Task: estimate the HSE03 result for ZrNi2Zn3 (space group P6/mmm).
Answer: calculated bandgap 0.00 eV

Task: estimate the r²SCANh result for In6PSb5 (space group C222).
Answer: calculated bandgap 0.52 eV

Q: What does r²SCAN give for LuPd2Ga2 (space group I4/mmm) (on the lattice of LuPd2Si2)?
A: The calculated bandgap is 0.00 eV.

Q: What does r²SCAN give for Mg2CdO3 (magnesium cadmium oxide) (space group I4/mmm)?
A: The calculated bandgap is 1.83 eV.

Q: What does evGW@r²SCAN give for Ga4Al2Sb3As3 (space group P-4m2)?
A: The calculated bandgap is 1.14 eV.

Task: estimate the rev-vdW-DF2 result for MAX-phase Zr2InN.
Answer: calculated bandgap 0.00 eV

Task: estimate the BEEF-vdW result for Li2MgZnBi2 intermetallic (space group P-4m2).
Answer: calculated bandgap 0.00 eV

Q: What does HSE06+D3(BJ) give for Nb4Si3GeTe4 (space group I-42m)?
A: The calculated bandgap is 0.00 eV.

Task: estimate the PBE0 result for AlB2N3 (space group P3m1) (+1% biaxial strain in the (11-20) plane).
Answer: calculated bandgap 5.04 eV

Task: estimate the HSE result for HgNi (space group Pm-3m) (-2.25% biaxial strain in the (001) plane).
Answer: calculated bandgap 0.00 eV

Q: What does BEEF-vdW give for Mg2Pb4S5Se (space group Pmm2)?
A: The calculated bandgap is 0.83 eV.

Q: What does BLYP give for L12 CrPd3 (space group Pm-3m) (+4.5% shear strain between [110] and [001]) (remark: not the ground state)?
A: The calculated bandgap is 0.00 eV.

Task: estimate the WC result for TaRuNiAl intermetallic (space group F-43m).
Answer: calculated bandgap 0.00 eV

Task: estimate the HSEsol result for V2WMo (space group Fm-3m) (at 6 GPa).
Answer: calculated bandgap 0.00 eV

Q: What does SCAN+rVV10 give for LiCo2GaO4 (lithium cobalt gallium oxide) (space group I-42m)?
A: The calculated bandgap is 1.26 eV.

Q: What does DFT-LDA give for InGa2B2As5 (space group R3m) (at 1.5 GPa)?
A: The calculated bandgap is 0.00 eV.

Task: estimate the r²SCAN result for Ca2SnTe3 (calcium tin telluride) (space group C2/m).
Answer: calculated bandgap 1.35 eV

Task: estimate the MVS result for CdInPSe (space group R3m) (-4.5% uniaxial strain along [0001]).
Answer: calculated bandgap 1.59 eV

Q: What does HSE give for CoPt7Ge2 (cobalt platinum germanide) (space group Cm)?
A: The calculated bandgap is 0.00 eV.

Task: estimate the GGA-PBEsol result for BaMgC2O6 (space group R-3).
Answer: calculated bandgap 4.42 eV

Task: estimate the HSE06+D3(BJ) result for Sr4Te2Br3Cl (space group Cm).
Answer: calculated bandgap 3.75 eV

Q: What does BEEF-vdW give for antiperovskite Lu3InN (space group Pm-3m)?
A: The calculated bandgap is 0.00 eV.

Task: estimate the HSE result for Ge4RuP4 (space group P1) (-1.5% biaxial strain in the (001) plane).
Answer: calculated bandgap 1.97 eV

Q: What does r²SCAN give for Al3BN3P (space group P3m1)?
A: The calculated bandgap is 1.92 eV.

Q: What does HISS give for GeCu2O4 (space group Fddd)?
A: The calculated bandgap is 4.34 eV.

Task: estimate the HISS result for Sr2ZnBi2 intermetallic (space group Cmc21).
Answer: calculated bandgap 0.59 eV

In experiments on unstrained V2O5 (Pmmn), the band gap is 2.23 eV.
Task: estimate the DFT-LDA result for orthorhombic vanadium pentoxide (space group Pmmn) (+3% biaxial strain in the (100) plane) (remark: doubtful: it relaxed to a cell whose proportions differ from the given one's by over 8%).
Answer: calculated bandgap 1.57 eV

Task: estimate the GGA-PBEsol result for Be6TeO5 (space group P31m).
Answer: calculated bandgap 3.47 eV

Task: estimate the WC result for BaSrCd2F8 (barium strontium cadmium fluoride) (space group Cm).
Answer: calculated bandgap 3.88 eV

Task: estimate the MN15-L result for InAl2NP2 (space group P3m1) (at 16 GPa).
Answer: calculated bandgap 0.77 eV

Task: estimate the HSE result for W2MoSi (tungsten molybdenum silicide) (space group P42/mmc) (on the lattice of V2MoSi).
Answer: calculated bandgap 0.00 eV

Q: What does HISS+SOC give for Cd3In2GaP3Se3 (space group Cm) (at 3 GPa)?
A: The calculated bandgap is 2.02 eV.